{"compound": "Ni(CO)4 adsorbed on Ni/Si-terminated NiSi(111) precovered with 4.3 I per nm²", "system": "1.16 nm² cell", "method": "rev-vdW-DF2", "Ni–C bond length in the adsorbate [Å]": 1.81, "C–O bond length in the adsorbate [Å]": 1.15}
{"compound": "clean TiN(100)", "system": "F atom (bonded to C, and to Ti of the surface) of intact adsorbed CF3, coverage 0.86 per nm²", "method": "r2SCAN+rVV10", "fluorine–carbon bond length [Å]": 1.52, "adsorbate–surface F–Ti bond length [Å]": 2.24, "height relative to the topmost heavy atom of the surface before adsorption [Å]": 2.1}
{"compound": "homogeneous gas-phase silylation step NiCl2 + SiHCl3 → Ni(SiCl3)Cl + HCl", "method": "CCSD(T)//ωB97X-D3(BJ) (ωB97X-V for some structures)", "remark": "not checked against measurements; the saddle lies below the separated products; a large T1 diagnostic; its basis overbinds saddles with such heavy atoms, so the barrier is probably too low", "enthalpy of activation at 298 K (singlet pathway, from separated reactants) [kJ/mol]": 32.0}
{"compound": "gaseous GeMe3Et", "system": "name: ethyltrimethylgermane", "method": "binary-encounter-Bethe (BEB) theory on G0W0 levels//ωB97X-D3(BJ)", "remark": "not checked against measurements", "peak position of the electron-impact ionization cross section [eV]": 68}
{"compound": "monoclinic zirconia", "system": "C_O-Mg_Zr, charge +1, spin 1/2, on the O site with 3 Zr at a mean 2.09 Å, about C1 symmetry, nucleus: Zr with 6 O at 2.02 to 2.33 Å and 1 C at 2.36 Å, 2.36 Å from the atom with the most spin", "method": "DD-PBE0 on HSE06 geometries", "remark": "this charge is never the stable one", "C_Q(⁹¹Zr) [MHz]": 35.3, "integrated spin magnetization in the atom's Voronoi volume [electrons]": 0.095}
{"compound": "zinc-blende GaP", "space_group": "F-43m", "system": "Si on Ga's site next to a vacancy of Ga, charge -2, atom: Si with 4 P at 2.22 to 2.30 Å, part of the defect", "method": "r²SCAN", "net Bader charge on Si in the ground state [e]": 1.90}
{"compound": "OH-terminated α-cristobalite SiO2(101) bearing 4.9 single Si–OH groups per square nanometer", "system": "C atom (bonded to 3 H and In; one of 2 alike) of intact adsorbed InMe2(OiPr), coverage 0.61 per nm²", "method": "PBEsol ΔSCF on r2SCAN+rVV10 geometries", "remark": "not checked against measurements; at best metastable, as a reacted form is lower", "core-level C 1s binding-energy shift (relative to C bonded to 3 H and In in gaseous InMe2(OiPr)) [eV]": -0.50}
{"compound": "CaNiIn4", "space_group": "Cmcm", "system": "averaged over orientations, single crystal with fully diffuse surfaces", "method": "r2SCAN + a Boltzmann size-effect model", "remark": "not checked against measurements; its bulk resistivity comes from a calculation that missed its lab check", "electrical resistivity as a 5 nm thin film at 295 K [μΩ cm]": 31.9, "electrical resistivity as a 10 nm thin film at 295 K [μΩ cm]": 23.8, "electrical resistivity as a 20 nm thin film at 295 K [μΩ cm]": 19.4, "electrical resistivity as a 50 nm thin film at 295 K [μΩ cm]": 16.7}
{"compound": "H3PO4-assisted hydrolysis of the Si–H bond in SiF3-H in aqueous solution", "system": "3 further explicit waters, etchant at 1 mol/L, associative path", "method": "ωB97M-V/C-PCM//B3LYP-D4", "remark": "this method missed its lab check", "Δ‡G at 25 °C (greatest increase from the reactants or any preceding local minimum) [kJ/mol]": 70.9, "decadic logarithm of the Eyring–Polanyi rate per bond in s⁻¹ at 25 °C with etchant at 1 mol dm⁻³": 0.4}
{"compound": "gaseous WOCl4(py)", "system": "name: tetrachlorooxo(pyridine)tungsten", "method": "binary-encounter-Bethe (BEB) theory on G0W0 levels//ωB97X-D3(BJ)", "remark": "not checked against measurements", "maximum total electron ionization cross section σ_max [Å²]": 32.9, "peak position of the electron-impact ionization cross section [eV]": 73}
{"compound": "reaction Hf(N(CH3)2)2Cp(NH)* → Hf(N(CH3)2)2(Cp)* + NH* on Hf/N-terminated HfN(100)", "method": "optB88-vdW//rev-vdW-DF2", "remark": "this method puts whole depositions too far uphill", "reaction energy at infinite separation of the adsorbed species [eV]": 1.41}
{"compound": "inward hopping of P at the Si termination of IrSi(011)", "system": "axes b < a < c, 1.3 P atoms/nm², from its most stable site up to 2.15 Å deep to that 2.15 to 4.3 Å deep", "method": "BEEF-vdW on rescaled rev-vdW-DF2 geometries", "remark": "not checked against measurements; a host atom moved far off its site; metastable, as a structure with a displaced host atom lies over 1 eV lower; a whole plane shifted sideways, so it may depend on the slab's size; the saddle leads to a state with a displaced host atom; not the effective barrier, as the route passes a lower minimum that would trap the atom", "E_TS − E_IS without zero-point energy [eV]": 1.53}
{"compound": "Si(111) surface with each topmost Si atom bonded to one H atom", "system": "etch step (*Si)3Si(OH) + H2O(g) + NH3(g) → (*Si)2Si(OH)2 + *SiH + NH3(g) (H2O breaking the Si-Si back bond, with NH3 as the proton's relay), 1.15 nm² cell", "method": "r2SCAN+rVV10", "remark": "its k-points omit Γ, so the gap may be too wide", "theoretical E_g of the thin slab before reaction, surface states included [eV]": 1.42, "theoretical electronic gap of the thin product slab (surface states included, no gas-phase products present) [eV]": 1.48}
{"compound": "gaseous MoCl5(OSiMe3)", "system": "name: pentachloro(trimethylsiloxo)molybdenum", "method": "binary-encounter-Bethe (BEB) theory on Hartree-Fock orbitals with an ωB97M-V threshold", "remark": "not checked against measurements", "maximum total electron ionization cross section σ_max [Å²]": 31.6, "peak position of the electron-impact ionization cross section [eV]": 74}
{"compound": "tantalum disilicide", "space_group": "P6_222", "system": "Bi dissolved, rich limits set by the pure elements or spontaneous vacancies, ignoring other compounds", "method": "PBEsol on r2SCAN geometries", "remark": "the same calculation in r2SCAN missed its lab check", "equilibrium activation energy Q for diffusion via Si vacancies in the Ta-rich limit, measured from its lowest-energy site [eV]": 1.97, "activation energy for Si-vacancy-mediated diffusion at equilibrium under Si-rich conditions, referenced to the most stable site [eV]": 2.84}
{"compound": "amorphous oxide of In and Zn in the atomic ratio 5:1", "system": "O atom (neighbours In at 2.05 Å (which has 5 O), In at 2.06 Å (5 O), In at 2.13 Å (6 O)), defect-free, quenched sample 3, 1 eV broadening, energy scale calibrated to ZnO's measured peak", "method": "r2SCAN with a full core hole", "remark": "not checked against measurements; a learned potential made the glass", "X-ray absorption cross-section σ at O K-edge peak 1 of 3 [Mb]": 0.93, "oxygen K-edge photoabsorption cross section at peak 2 of 3 [Mb]": 0.70, "O K-edge XAS peak height (absolute cross section, 3rd of 3 peaks) [Mb]": 0.58}
{"compound": "Al2O3 on Ga-terminated GaAs(001)", "system": "O atom (bonded to 2 Ga at 1.85 to 1.90 Å and 1 Al at 1.89 Å; 1.9 Å from the defect's centre; 0.1 Å into the amorphous Al2O3 from the interface) at a Ga dangling bond (backed by two As and one O) (charge +1; 1.1 Å into the GaAs from the interface) in a stack", "method": "PBEsol ΔSCF on HSE06 geometries", "remark": "atoms' shifts narrowly missed their lab check; one small model of the interface", "O 1s BE shift (reference: mean peak position inside the amorphous Al2O3, defect absent) [eV]": -0.47, "O 1s ΔBE (initial-state part, ref. mean BE inside a-Al2O3 without the defect) [eV]": 0.85, "final-state contribution to the O 1s core-level shift relative to the mean line inside defect-free amorphous Al2O3 [eV]": -1.32}
{"compound": "transition state of the gas-phase insertion Pt(MeCp)(CH3)3 + SiF2 → Pt(SiF2CH3)(MeCp)(CH3)2", "system": "singlet path", "method": "ωB97X-D3(BJ)", "breaking Pt–C bond length [Å]": 2.21, "Pt–C Mayer BO (bond being broken)": 0.67, "Pt-Si distance (forming bond) [Å]": 2.46, "Mayer bond index for the forming Pt-Si bond": 0.74, "Si-C distance (forming bond) [Å]": 2.69, "Mayer bond index for the forming Si-C bond": 0.26}
{"compound": "alpha-Al2O3", "space_group": "R-3c", "system": "Ta on Al's site, net spin 1 μB at charge +1 and 2 μB at charge 0", "method": "DD-r2SCAN + one-dimensional multiphonon theory with HSE06 coupling", "remark": "other routes probably dominate; depends on where the coupling is taken; such values missed their lab check badly, and real capture can be far faster", "electron capture cross section by direct multiphonon emission at 300 K for the defect in charge state +1 [cm²]": 4.2e-22}
{"compound": "gaseous PtCp2", "system": "name: bis(cyclopentadienyl)platinum", "method": "binary-encounter-Bethe (BEB) theory on Hartree-Fock orbitals with an ωB97M-V threshold", "remark": "not checked against measurements", "total electron ionization cross section at 8 eV [Å²]": 0.322, "total electron ionization cross section at 10 eV [Å²]": 1.48, "total electron ionization cross section at 12 eV [Å²]": 3.03, "total electron ionization cross section at 15 eV [Å²]": 5.89, "total electron ionization cross section at 20 eV [Å²]": 11.6, "total electron ionization cross section at 30 eV [Å²]": 20.0}
{"compound": "fluorinated C-type Y2O3(111), 9.3 F per nm²", "system": "etch step *YF2 + *O + HF(g) + H2O(g) → *YF2-F + *O-H + H2O(g) (HF splitting its H-F bond over YF2 and O, with H2O as the proton's relay), at a site with one Y that starts bonded to O at 2.20, O at 2.22, O at 2.28, O at 2.33, F at 2.29 and F at 2.38 Å, 1.94 nm² cell", "method": "r2SCAN+rVV10", "remark": "the surface has many forms, and lower ones may exist", "Y–F distance of the newly created bond at the product geometry [Å]": 2.09, "O–H distance of the newly created bond at the product geometry [Å]": 0.99}
{"compound": "zirconium disilicide", "space_group": "Cmcm", "system": "freestanding 1.19 nm thick membrane with (110) surface orientation, made, 20 atomic layers, both faces Si-terminated and cut 0.37 Å above the next Si layer, 300 K, current along [001]", "method": "PBEsol on rescaled r2SCAN geometries", "remark": "not checked against measurements", "G_ball/W [G₀/nm]": 3.82, "ballistic conductance per unit area [×10¹⁵ S/m²]": 0.250, "specific ballistic conductance (G/A) divided by its bulk value": 0.663, "(σ/τ)/(σ/τ)_bulk at equal constant τ": 0.358}
{"compound": "Sr5Ti4O13:Al,Nb (RP structure, 1 Al_Ti and 1 Nb_Ti per 2 f.u.)", "system": "lowest arrangement found, stress-free, space group C2, the ideal Ruddlesden-Popper cell's axes a ≤ b", "method": "PBEsol on r2SCAN+rVV10 geometries", "remark": "this method missed its lab check", "ε_∞ along a": 5.50, "high-frequency dielectric constant along b": 5.50, "clamped-ion dielectric constant in the c direction": 5.27}
{"compound": "Ru(acac)3* → Ru(acac)2* + acac* on B-precovered Ru(10-15) (10.6 B/nm²)", "system": "1.69 nm² cell, acac: acetylacetonate", "method": "RPBE//rev-vdW-DF2", "remark": "the surface itself rearranges; the search may have missed a lower arrangement of the layer; the clean surface was searched harder than the layer; DFT didn't follow the whole path; it binds differently on the clean surface", "transition-state energy relative to that on the clean surface, both referenced to the gas phase [eV]": 1.19}